| Compound | Symmetry | System | Method | Remark | log10 of the nitrogen solubility (atoms per host atom) at 100 °C | log10 of the nitrogen solubility (atoms per host atom) at 400 °C | log10 of the nitrogen solubility (atoms per host atom) at 800 °C |
|---|---|---|---|---|---|---|---|
| Re | P63/mmc | N trapped at a vacancy, vacancies in equilibrium, under 1 bar of N2, if no compound forms | r2SCAN meta-GGA | not checked against measurements | -36.5 | -21.9 | -15.1 |